Calculations on Na2ThBrCl5 [Cm, monoclinic] with r2SCAN+D3(BJ) (remark: doubtful) yield a hole mass (harmonic mean over directions) of 2.689 m_e.
Calculations on Cd2MgZn3O6 [P1] with r2SCAN+D3(BJ) yield a hole mass (harmonic mean over directions) of 0.565 m_e.
Calculations on Mg2Zn3STe4 [R3m, rhombohedral] with PBEsol+U yield a hole mass (harmonic mean over directions) of 0.314 m_e.
Calculations on MgTlBi [F-43m, cubic] with WC (remark: doubtful) yield a hole mass (harmonic mean over directions) of 0.123 m_e.
With mBJ, we obtain for ScAlN2 [R3m] (remark: doubtful) a hole mass (harmonic mean over directions) of 3.382 m_e.
Calculations on Bi2Sc2STe5 [R3m, rhombohedral] with r2SCAN+rVV10 yield a hole mass (harmonic mean over directions) of 0.553 m_e.
Calculations on Cd2Mg3S3Se2 [R3m, rhombohedral] with MS0 yield a hole mass (harmonic mean over directions) of 0.504 m_e.
Calculations on Cs2TiSe3 [Cmcm, orthorhombic] with TASK (remark: doubtful) yield a hole mass (harmonic mean over directions) of 0.597 m_e.
With r2SCAN+D3(BJ), we obtain for GeSnS3Se [Pm, monoclinic] a hole mass (harmonic mean over directions) of 0.580 m_e.
With SCAN, we obtain for Hg2Pb2TeSe3 [Fmm2, orthorhombic] (remark: doubtful: the gap is so narrow that the bands may be inverted) a hole mass (harmonic mean over directions) of 0.798 m_e.
With BEEF-vdW, we obtain for Al4PAsSb2 [I-4] a hole mass (harmonic mean over directions) of 0.270 m_e.
Calculations on TiMnRhSi [F-43m] with DFT (LDA) (remark: doubtful: the gap is so narrow that the bands may be inverted) yield a hole mass (harmonic mean over directions) of 0.302 m_e.
With DFT (r2SCAN), we obtain for MgZn3Si4As8 [P1, triclinic] a hole mass (harmonic mean over directions) of 0.250 m_e, a highest zone-centre vibration of the computed cell of 411.6 cm⁻¹ and an energy of mixing from MgSiAs2 and ZnSiAs2 in the Pna21 structure of 7.118 meV/atom.
Calculations on BiAsTa2O8 [P-1, triclinic] with rVV10 yield a hole mass (harmonic mean over directions) of 1.428 m_e.
With DFT (PBEsol), we obtain for YScIn2N4 [I-4m2, tetragonal] (remark: doubtful) a hole mass (harmonic mean over directions) of 0.807 m_e.
With DFT (r2SCAN), we obtain for Rb2Zn2OSe2 [C2/m, monoclinic] a hole mass (harmonic mean over directions) of 0.672 m_e and a highest zone-centre vibration of the computed cell of 651.5 cm⁻¹.
Calculations on KTlPb2Br6 [R3, rhombohedral] with AM05 yield a hole mass (harmonic mean over directions) of 0.411 m_e.
Calculations on CuCd2AlS4 [I-4, tetragonal] with rev-vdW-DF2 yield a hole mass (harmonic mean over directions) of 0.437 m_e, an elastic constant C11 of 86.29 GPa, an elastic constant C12 of 58.27 GPa, an elastic constant C13 of 56.11 GPa and an elastic constant C33 of 79.58 GPa.
With rVV10, we obtain for BTeF [Amm2, orthorhombic] a hole mass (harmonic mean over directions) of 0.509 m_e.
With DFT (PBEsol), we obtain for HgTa2O6 [Imm2, orthorhombic] a hole mass (harmonic mean over directions) of 2.369 m_e.
Calculations on SrFe2O6 [P-31m, trigonal] with hybrid DFT (HSE06) (remark: not the ground state; doubtful) yield a hole mass (harmonic mean over directions) of 1.446 m_e.
Calculations on Al2CS [P-4m2] with MS2 yield a hole mass (harmonic mean over directions) of 0.490 m_e.
Calculations on InGa2BAs4 [Cm, monoclinic] with DFT (r2SCAN) (remark: doubtful: the gap is so narrow that the bands may be inverted) yield a hole mass (harmonic mean over directions) of 0.072 m_e.
With LAK, we obtain for Li6AgAuO2 [P-6m2, hexagonal] a hole mass (harmonic mean over directions) of 0.189 m_e.
With LAK, we obtain for Cd2Zn4S3Te3 [P3m1] a hole mass (harmonic mean over directions) of 0.359 m_e.
Calculations on Sr3Ca2ZnN3Cl3 [Cm, monoclinic] with vdW-DF-cx (remark: doubtful) yield a hole mass (harmonic mean over directions) of 1.446 m_e.
With DFT (r2SCAN), we obtain for Pb2CdSSe2 [Imm2, orthorhombic] (remark: doubtful) a hole mass (harmonic mean over directions) of 0.305 m_e.
Calculations on MgCd2ZnTe4 [P-42m, tetragonal] with DFT (PBEsol) yield a hole mass (harmonic mean over directions) of 0.223 m_e, a shear modulus (Hill average) of 15.12 GPa, a Young's modulus (Hill average) of 40.48 GPa, an elastic constant C11 of 55.17 GPa and an elastic constant C12 of 35.54 GPa.
Calculations on SrMg5P4 [P-3m1, trigonal] with rMS-RPBEl yield a hole mass (harmonic mean over directions) of 0.364 m_e.
With DFT (r2SCAN), we obtain for Cu2HgGeS3Te [Cm, monoclinic] (remark: doubtful: the gap is so narrow that the bands may be inverted) a hole mass (harmonic mean over directions) of 0.792 m_e.
Calculations on Ag2CaSnCl6 [R3] with r2SCAN+SOC (remark: doubtful) yield a hole mass (harmonic mean over directions) of 1.770 m_e.
Calculations on LiTlGeF6 [P312, trigonal] with DFT (r2SCAN) yield a hole mass (harmonic mean over directions) of 1.286 m_e.